Simulation summary

Ti3Ta2NbMn3Ru3 in Cmm2 by DFT (r2SCAN) (remark: without LO-TO splitting) → top optical phonon 342 cm⁻¹
Na2TlInCl4 in P2/m, on the lattice of Na2TlInBr4 by hybrid DFT (HSE06) → calculated band gap 3.76 eV
ZrTiCu in P4/nmm by MACE-MPA-0 (machine-learned potential) → lowest optical phonon at the zone centre (negative if imaginary) 81.41 cm⁻¹
WSi in P4/nmm by PBEsol+SOC → density of states within about 0.2 eV of the Fermi level 0.238 states/eV per atom, mean Fermi velocity 4.542 10⁵ m/s
Nb2Zn in I4/mcm by BEEF-vdW → volume 17.0 Å³ per atom
Ra2LuBiO6 in Fm-3m by r²SCANh+SOC → calculated smallest direct gap 3.012 eV
SnGeSi2O8 in P2/m by RS-DDH → calculated smallest direct gap 5.281 eV
BaSrCaFeO5 in Imm2, at 8 GPa by DFT (PBEsol) (remark: doubtful) → net moment 0.25 μB per atom
KYS2 in P-3m1 by PET-MAD-S 1.6+D3(BJ) (machine-learned potential) → energy of formation -2.26 eV per atom
RbSnInBr4Cl2 in C2 by DFT (r2SCAN) → volume 37.2 Å³ per atom
SrO3 in Aea2, strained +1.5% in shear between [100] and [010] by TASK → calculated smallest direct gap 3.662 eV
In3Al3Sb2As4 in P3m1 by MACE-MPA-0 (machine-learned potential) → shear modulus (Hill average) 23.07 GPa, Young's modulus (Hill average) 60.55 GPa, elastic constant C11 90.83 GPa, elastic constant C12 37.88 GPa, elastic constant C13 32.16 GPa, elastic constant C33 97.62 GPa